DFT results

Q: What does r²SCAN+SOC give for a Nb atom occupying a Pt lattice site (next to 3 Se and 3 Te) in Pt$_5$Se$_6$Te$_4$ in P$\bar{3}$m1, #164 (1/20 substitution) (remark: doubtful: it includes the strain energy of another functional's geometry)?
A: The substitution energy is -0.18 eV.

Q: What does HSE06 give for a film, in (110) orientation, of Fe$_4$PtNi (slab thickness of about 8 Å, indexed in the ordered cell, Fe atoms nearest the surface replaced with Co)?
A: The density of states within about 0.2 eV of the Fermi level is 0.277 states/eV per atom, the spin polarisation near the Fermi level is -36.21 % and the largest spin moment on one atom is 3.303 μB.

Q: What does optB88-vdW give for NiSe (nickel selenide) in R$\bar{3}$m, #166?
A: The density of states within about 0.4 eV of the Fermi level is 0.768 states/eV per atom.

Q: What does r2SCAN give for a (100)-oriented surface of BaHgAsF in P4/nmm, #129 (thickness t = 4.4 Å)?
A: The ionization potential is 3.90 eV.

Task: estimate the r2SCAN result for Y$_2$Rh$_3$Si in P6$_3$/mmc, #194.
Answer: density of states within about 0.4 eV of the Fermi level 0.494 states/eV per atom

Q: What does HSE06 give for a sheet of Ge2Si3C5 (remark: doubtful)?
A: The work function is 4.48 eV.

Task: estimate the PBEsol result for neutral antisite Sc on the Mg sublattice in MgSc$_2$Ru$_4$Al in P4/mmm, #123 (vs. pure elements, 32 atoms/cell).
Answer: formation energy -1.61 eV

Task: estimate the MS-PBEl result for a Cu atom occupying an Ag lattice site in Y$_4$AgIn in P4/mmm, #123 (1/4 substitution).
Answer: density of states within about 0.4 eV of the Fermi level 1.168 states/eV per atom

Q: What does HSE06 give for a P atom occupying a Se lattice site (10-fold site) in Sr$_2$Bi$_2$O$_2$Se$_3$ in C2/m, #12 (1/9 substitution) (remark: doubtful: the cell isn't fully relaxed)?
A: The substitution energy is 2.29 eV.

Q: What does SCAN give for a neutral missing W atom (site 2 of 8) in Ta$_3$NbW$_8$ in P3m1, #156 (36-site supercell)?
A: The density of states within about 0.4 eV of the Fermi level is 0.577 states/eV per atom.

Q: What does PBEsol give for W substituting for Zn in stannite Cu2ZnGeS4 in I-42m (1 in 4) (remark: doubtful: the moment doesn't fit the electron count, so bands are partly filled on this k-mesh)?
A: The net spin moment of the cell is 0.655 μB and the largest spin moment on one atom is 0.247 μB.

Task: estimate the PBEsol result for the (010) surface of InGa2PSb2 in Cm (6.4 Å film).
Answer: ionization potential 4.76 eV